Calculated properties

1. w-AlN, substitutional Li impurity at the Al site next to a substitutional Ti impurity at the Al site (Li_Al–Ti_Al), charge -2, spin 1/2, about Cs symmetry, nucleus: Al with 4 N at 1.83 to 1.90 Å, 2.95 Å from the atom with the most spin, mean of 2 alike: PBEsol on HSE06 geometries (remark: the isotropic part lacks core polarization) ²⁷Al isotropic hyperfine coupling constant 16.2 MHz, ²⁷Al dipolar hyperfine coupling b (A_∥ = a_iso + 2b) 0.44 MHz
2. α-Al2O3 (R-3c), interstitial Co, charge +2, spin 3/2, about Ci symmetry, nucleus: Al with 6 O at 1.81 to 2.08 Å, 2.84 Å from the atom with the most spin, mean of 2 alike: DD-PBE0 on HSE06 geometries (remark: the isotropic part lacks core polarization) ²⁷Al isotropic hyperfine coupling constant 0.61 MHz, ²⁷Al dipolar hyperfine coupling b (A_∥ = a_iso + 2b) 0.83 MHz